DFT results

Q: What does scalar-relativistic ωB97M-V give for an isolated pair of neutral H and Si atoms (lowest electronic state found, classical scattering by the repulsive part of the potential, by centre-of-mass energy) (remark: not checked against measurements)?
A: The momentum transfer cross-section σ<sub>mt</sub> at a collision energy of 100 eV is 0.697 Å², the momentum transfer cross-section σ<sub>mt</sub> at a collision energy of 300 eV is 0.247 Å² and the momentum transfer cross-section σ<sub>mt</sub> at a collision energy of 1000 eV is 0.0683 Å².

Q: What does transition-state theory on HSE06-D3(BJ)//r2SCAN+rVV10 give for tetrakis(dimethylamido)hafnium adsorbed on a full inhibitor layer of 3-hexyne (bound by hexyne + H* → C6H11*; 2.8 per nm²), less one molecule per cell, on Cu<sub>2</sub>O(100) model of the Cu native oxide, with 5.6 bridging OH sites per nm² (simulation cell cross-section 1.43 nm²) (remark: not checked against measurements; with estimated vibrations)?
A: The k<sub>B</sub> T² d ln k<sub>des</sub>/dT for molecular desorption at 250 °C is 0.78 eV, the decadic logarithm of the molecular desorption rate constant in s⁻¹ at 150 °C is 9.8, the decadic logarithm of the molecular desorption rate constant in s⁻¹ at 250 °C is 11.6 and the decadic logarithm of the molecular desorption rate constant in s⁻¹ at 350 °C is 12.8.

Task: estimate the CCSD(T)//ωB97X-D3(BJ) result for the gas-phase reaction MoO2Br2 + SiH3OH → MoO(OSiH3)(OH)Br2 (second reactant: a molecular model of a lone silanol, in its smallest model; surface modeled: silica) (remark: not checked against measurements).
Answer: molar reaction enthalpy Δ<sub>r</sub>H at T = 298 K -3.4 kJ/mol

Q: What does DFT (r2SCAN) give for interstitial N next to interstitial O in 4H-SiC [P63mc] (4H polytype, charge +1, on the C site with 4 Si at 1.89 Å, atom: O with 1 C at 1.46 Å and 2 Si at 1.68 to 1.73 Å, part of the defect)?
A: The ground-state Bader charge of O is -1.49 e.

Q: What does transition-state theory with Eckart tunneling on PW6B95-D3(BJ)//ωB97X-D3(BJ) give for the gas-phase oxidative addition W(CO)5 + CH3OH → WH(CH3O)(CO)5 (remark: the same calculation in ωB97M-V missed its lab check on rates; may be far slower at low pressure)?
A: The common logarithm of the high-pressure limiting rate coefficient in cm³ molecule⁻¹ s⁻¹ at 100 °C is -25.0, the common logarithm of the high-pressure limiting rate coefficient in cm³ molecule⁻¹ s⁻¹ at 200 °C is -22.7, the common logarithm of the high-pressure limiting rate coefficient in cm³ molecule⁻¹ s⁻¹ at 300 °C is -21.1 and the common logarithm of the high-pressure limiting rate coefficient in cm³ molecule⁻¹ s⁻¹ at 400 °C is -20.0.

Task: estimate the transition-state theory on rev-vdW-DF2//r2SCAN+rVV10 result for the reaction Ru(EtCp)(dmpd) → Ru(dmpd)* + EtCp* (Ru(EtCp)(dmpd) = (2,4-dimethylpentadienyl)(ethylcyclopentadienyl)ruthenium) at a full inhibitor layer of ethanol (bound by EtOH → C2H5O* + ½ H2; 6.7 per nm²), less one molecule per cell, on clean TiN (100) facet (1.78 nm² surface unit cell, gas-phase pressure of 10 Pa) (remark: not checked against measurements; a surface atom is drawn up, over an unknown barrier; from a constrained structure, not a true saddle; its electronic state is in doubt; with estimated vibrations).
Answer: Arrhenius activation energy for reaction from the adsorbed state (250 °C) 4.54 eV, log10 of the surface reaction rate constant relative to the adsorbed state, k in s⁻¹, T = 250 °C -29.9 and log10 of the probability of reaction per gas-surface collision at 250 °C -44.0

Q: What does DFT (r2SCAN) give for a freestanding 2.34-nm-thick (001)-oriented thin film of TiSi<sub>2</sub> (titanium disilicide) [Fddd] (cell axes a, b, c in order of increasing length, atomic layers: 11, temperature: 300 K, transport direction: [1-10]) (remark: not checked against measurements)?
A: The G<sub>ball</sub>/W (ΔE<sub>F</sub> = -0.2 eV) is 14.2 G₀/nm, the G<sub>ball</sub>/W (ΔE<sub>F</sub> = -0.1 eV) is 13.0 G₀/nm, the G<sub>ball</sub>/W (ΔE<sub>F</sub> = +0.1 eV) is 12.5 G₀/nm and the G<sub>ball</sub>/W (ΔE<sub>F</sub> = +0.2 eV) is 13.8 G₀/nm.

Task: estimate the optB88-vdW//r2SCAN+rVV10 result for the reaction N-H* + Ru(cymene)(chd) → N-Ru(cymene)(chd·H)* (Ru(cymene)(chd) = (1,3-cyclohexadiene)(p-cymene)ruthenium) at a full inhibitor layer of acetic acid (bound by AcOH + NH2* → C2H3O2* + NH3; 4.3 per nm²), less one molecule per cell, on amorphous Si<sub>3</sub>N<sub>4</sub> surface with 4.3 NH<sub>2</sub> nm⁻² and 4.3 NH nm⁻² (simulation cell cross-section 1.16 nm²) (remark: not checked against measurements; a spectator ligand has slipped on or left its metal; an unconfirmed saddle; its edge-sharing tetrahedra may be unusually reactive; one patch of a glass that a learned potential made; the slab has a lower form).
Answer: transition-state energy relative to the separated reactants 0.86 eV, reaction barrier from the adsorbed state 2.18 eV and increase in TS energy caused by the inhibitor, relative to the uninhibited surface, each at its best site 0.57 eV